Simulation summary

HfZrS2Te2, sheet by rSCAN => work function 5.14 eV
InCu2Sb (P-6m2), (11-20) surface, 6.3 Å film by PBE => work function 4.51 eV
Ni, (110) face, t_film = 3.7 Å by LDA => work function 4.36 eV [expt.: work function = 5.04 eV (fcc, single crystal, (110) face, photoemission)]
PdBiSb (P-1), (001) surface, 12.6 Å film by PBE => work function 3.98 eV
LiCoAs (P4/nmm, No. 129), (001) face, t_film = 12.1 Å by PBE => work function 2.88 eV
ordered W0.5Mo0.5Te2, Bi(Mo) in a sheet, 1 of 6 replaced by PBE => work function 4.57 eV
Hf3Sb2S3 (P-62m, No. 189), (10-11) face, t_film = 10.0 Å by r2SCAN => work function 5.23 eV
CoNiSi4 (R-3m, No. 166), (11-20) face, t_film = 5.7 Å by PBEsol => work function 4.93 eV